Computed values

C_O-H complex near the a-SiO₂/a-InGaZnO₄ interface, at a depth of 1.7 Å in amorphous InGaZnO₄ from interface 1 by HISS (remark: one site in one model; a metastable level in HSE06; the passivant doesn't stay bonded at the defect; its depth differs with its charge; the same calculation in HSE06 missed its lab check) → (0/-1) charge transition level above the VBM of amorphous InGaZnO₄ 2.62 eV